Computed values

Crystal & Space group & Functional & Localized surface plasmon resonance quality factor −ε$_1$/ε$_2$ at 633 nm & Reflectivity at 633 nm [%] & Luminous transmittance in daylight (10 nm film) [%] & Reflectance difference between polarizations at 633 nm [points] & CIELAB a* − b* \\
\hline
monoclinic gold phosphide Au$_2$P$_3$ & C2/m, No. 12 & r2SCAN & 0.00 & 44 & 27 & 13 & 0.00 \\